* Sc$_{3}$Pd$_{4}$Al$_{4}$ intermetallic in Immm, no. 71: r2SCAN average volume of scandium atoms by Bader partitioning 11.8 Å³, average volume of palladium atoms by Bader partitioning 30.0 Å³, average volume of aluminum atoms by Bader partitioning 9.1 Å³
* ScNi$_{7}$ intermetallic in Fm-3m, no. 225: r2SCAN average volume of scandium atoms by Bader partitioning 8.9 Å³, average volume of nickel atoms by Bader partitioning 11.8 Å³